Computed values

formula & symmetry & system & theory & temperature coefficient of the phonon-limited resistivity at 300 K (r2SCAN, with any spin-orbit correction) [% per K] \\
\hline
Li2Y2MgHfZr2N7 & R3m & spin-orbit: if heavy & Ziman's formula (on r²SCAN's electron-phonon coupling, with PBEsol's spin-orbit correction) & 0.470 \\
tetragonal Lu$_3$As$_2$Se & I4/mmm & spin-orbit: if heavy & Ziman's formula (on r²SCAN's electron-phonon coupling, with PBEsol's spin-orbit correction) & 0.353 \\
Pt5Zn4Ga & Cmmm & spin-orbit: if heavy & Ziman's formula (on r²SCAN's electron-phonon coupling, with PBEsol's spin-orbit correction) & 0.348 \\
orthorhombic ScHf$_3$N$_4$ & Cmmm & spin-orbit: if heavy & Ziman's formula (on r²SCAN's electron-phonon coupling, with PBEsol's spin-orbit correction) & 0.430 \\
orthorhombic PbSn$_3$As$_4$ & Cmmm & spin-orbit: if heavy & Ziman's formula (on r²SCAN's electron-phonon coupling, with PBEsol's spin-orbit correction) & 0.348 \\
cubic Ta$_3$Os & Pm$\bar{3}$n & spin-orbit: if heavy & Ziman's formula (on r²SCAN's electron-phonon coupling, with PBEsol's spin-orbit correction) & 0.359 \\
rhombohedral Ge$_3$Te$_4$ & R$\bar{3}$m & spin-orbit: if heavy & Ziman's formula (on r²SCAN's electron-phonon coupling, with PBEsol's spin-orbit correction) & 0.342 \\
rock-salt ThN & Fm-3m & spin-orbit: if heavy & Ziman's formula (on r²SCAN's electron-phonon coupling, with PBEsol's spin-orbit correction) & 0.391 \\
tetragonal Ac$_5$InTe$_4$ & I4/m & spin-orbit: if heavy & Ziman's formula (on r²SCAN's electron-phonon coupling, with PBEsol's spin-orbit correction) & 0.342 \\
tetragonal HfPd$_8$ & I4/mmm & - & Ziman's formula (on r²SCAN's electron-phonon coupling, with PBEsol's spin-orbit correction) & 0.354 \\
ZrPd2Pt & Cmcm & spin-orbit: if heavy & Ziman's formula (on r²SCAN's electron-phonon coupling, with PBEsol's spin-orbit correction) & 0.358 \\
monoclinic Sc$_5$SiTe$_5$ & C2/m & - & Ziman's formula (on r²SCAN's electron-phonon coupling, with PBEsol's spin-orbit correction) & 0.369 \\